Simulation summary

compound; symmetry; theory; remark; result; experiment
Bi₂Cs₆Pd; R3̄m; HSE; -; "calculated min. direct gap 0.48 eV; calculated fundamental gap including spin–orbit effects 0.00 eV"; -
Li2InGaTe4; I-4; r²SCAN+rVV10; -; "calculated min. direct gap 2.08 eV; calculated fundamental gap including spin–orbit effects 1.81 eV"; -
K2SrPaSe4; P2/m; HSE; -; calculated min. direct gap 2.30 eV; -
Cl₅LaZn; C2/c; HSE; -; "calculated min. direct gap 6.04 eV; calculated fundamental gap including spin–orbit effects 5.88 eV"; -
Ba₃IrNdO₆; R3̄c; HSE; 4f levels left out; "calculated min. direct gap 3.10 eV; calculated fundamental gap including spin–orbit effects 2.91 eV; calculated minimum direct band gap with spin-orbit coupling 2.92 eV"; -
Br₂Cl₃FK₆; C2/m; r²SCAN+rVV10; -; calculated min. direct gap 5.20 eV; -
Cu₂S₅Sr₂Zr; C2/m; HSE; -; "calculated min. direct gap 1.14 eV; calculated fundamental gap including spin–orbit effects 0.91 eV"; -
H₄LiNa₂Rh; Cmcm; HSE; -; "calculated min. direct gap 1.51 eV; calculated fundamental gap including spin–orbit effects 1.43 eV"; -
S₂Ti; R3̄m; HSE; -; "calculated min. direct gap 1.14 eV; calculated fundamental gap including spin–orbit effects 0.51 eV"; S2Ti (P-3m1): band gap 0.2 eV (approximate, degenerate semiconductor)
MnSe₄SnTl₂; I4̄2m; r²SCAN+rVV10; -; "calculated min. direct gap 0.85 eV; calculated fundamental gap including spin–orbit effects 0.64 eV"; -
CsCmO₂; P6₃/mmc; HSE; -; "calculated min. direct gap 3.43 eV; calculated fundamental gap including spin–orbit effects 2.95 eV"; -
C₂₀H₂₈Cl₂CoN₈O₁₂; P1̄; HSE; -; calculated min. direct gap 4.21 eV; -
BiLuO₄; P2/c; GW (G₀W₀@r²SCAN); -; "calculated min. direct gap 2.10 eV; Z_VBM 0.71; Z_CBM 0.76; calculated fundamental gap including spin–orbit effects 2.01 eV; calculated minimum direct band gap with spin-orbit coupling 2.06 eV"; -
Cl₂O₄Sr₃Zn₂; I4/mmm; r²SCAN; -; calculated min. direct gap 1.95 eV; -
Ca₂O₆Rb₂U; C2/m; HSE; -; "calculated min. direct gap 4.21 eV; calculated fundamental gap including spin–orbit effects 3.89 eV; calculated minimum direct band gap with spin-orbit coupling 3.89 eV"; -
Ga₂Se₃; I4₁md; GW (G₀W₀@r²SCAN); -; "calculated min. direct gap 3.33 eV; Z_VBM 0.78; Z_CBM 0.80; calculated fundamental gap including spin–orbit effects 3.24 eV; calculated minimum direct band gap with spin-orbit coupling 3.24 eV"; "Ga2Se3 (phase not stated): band gap 1.9 eV; Ga2Se3 (α, sphalerite, F-43m): smallest direct gap 2.1 eV"
F₆NaPdTl; P4₂nm; r²SCAN; -; "calculated min. direct gap 1.85 eV; calculated fundamental gap including spin–orbit effects 1.79 eV"; -
Ag₂As₄HO₁₄Rb₃; P1̄; HSE; -; calculated min. direct gap 2.35 eV; -
F₆FeZr; P1̄; HSE; -; calculated min. direct gap 3.94 eV; -
K₃ScSe₆Y₂; C2/m; HSE; -; "calculated min. direct gap 3.18 eV; calculated fundamental gap including spin–orbit effects 2.45 eV; calculated minimum direct band gap with spin-orbit coupling 3.14 eV"; -
Ac₆O₁₂W; R3̄; HSE; -; "calculated min. direct gap 4.51 eV; calculated fundamental gap including spin–orbit effects 4.29 eV; calculated minimum direct band gap with spin-orbit coupling 4.33 eV"; -
Be₂MgP₂; P3̄m1; HSE; -; "calculated min. direct gap 3.51 eV; calculated fundamental gap including spin–orbit effects 1.27 eV"; -
Bi₂Cs₂MnS₅; Pnma; HSE; -; "calculated min. direct gap 2.41 eV; calculated fundamental gap including spin–orbit effects 1.80 eV"; -
Sr3PdSi2; P21/c; HSE; -; "calculated min. direct gap 0.34 eV; calculated fundamental gap including spin–orbit effects 0.23 eV; calculated minimum direct band gap with spin-orbit coupling 0.34 eV"; -